DFT results

an extra La atom in amorphous SiOCN with 11% H (mean over cells' lowest sites) was studied in PBEsol on r2SCAN geometries (remark: not checked against measurements; the glass is a bond-switching model; charge or spin leaves the guest in some cells), where its transition level above valence band (+1/0) equals 2.89 eV. Se on O's site in InGaZnO4 (P2/m) (with its cations ordered, on the O site with 1 Ga + 3 In neighbours at a mean 2.15 Å, net spin 0 μB at charge +4 and 1 μB at charge +3) was studied in DD-r2SCAN (remark: it has rearranged away from the named sites; one charge is never the lowest (negative U); an unsure charge correction), where its transition level above valence band (+4/+3) equals 2.19 eV and its transition level below conduction band (+4/+3) equals 1.90 eV. a vacancy of W beside O on Se's site in free-standing monolayer 2H-WSe2 was studied in dielectric-dependent range-separated hybrid r2SCAN (remark: such values missed their lab check), where its transition level above valence band (-1/-2) equals 2.29 eV, its transition level below conduction band (-1/-2) equals 0.29 eV and its transition level relative to the vacuum level (-1/-2) equals -3.48 eV. A hafnium–oxygen defect pair (Hf_Al–O_N) in aluminium nitride (energetically preferred configuration in each charge state) was studied in DD-r2SCAN (remark: not checked against measurements), where its transition level above valence band (+1/0) equals 4.89 eV, its pressure coefficient of the transition level's height above the valence band (+1/0) equals 23 meV/GPa and its pressure coefficient of the transition level's depth below the conduction band (+1/0) equals 21 meV/GPa. Within r²SCAN, an extra Ni atom in hydrogenated amorphous silicon nitride (SiN:H) with 20% H (mean over cells' lowest sites) (remark: not checked against measurements; the glass is a bond-switching model; the guest binds to a flaw of the glass in some cells; charge or spin leaves the guest in some cells; inside a band) is found to have a transition level above valence band (+3/+2) of -0.65 eV. Within r2SCAN+rVV10, Be substitutional at the Sn site of freestanding single-layer 1T-SnS2 (remark: such values missed their lab check) is found to have a transition level above valence band (0/-2) of 1.85 eV, a transition level below conduction band (0/-2) of 0.10 eV and a transition level relative to the vacuum level (0/-2) of -5.26 eV. S-site B in free-standing 2H-MoS2 single layer was studied in r2SCAN+rVV10 with spin–orbit coupling (remark: such values missed their lab check), where its transition level above valence band (+1/0) equals -0.25 eV, its transition level below conduction band (+1/0) equals 1.98 eV, its transition level relative to the vacuum level (+1/0) equals -6.37 eV, its transition level above valence band (0/-1) equals 0.68 eV, its transition level below conduction band (0/-1) equals 1.05 eV and its transition level relative to the vacuum level (0/-1) equals -5.44 eV. The ruthenium interstitial in indium monoantimonide was studied in HSE (remark: an unsure finite-size correction; a lower state may be missing; spin-orbit coupling matters here, and is left out; a less sure level; less sure for a partly filled d or f shell; the guest may have taken a host atom's site; this method missed its lab check), where its transition level above valence band (+1/0) equals 0.22 eV and its transition level below conduction band (+1/0) equals 0.14 eV.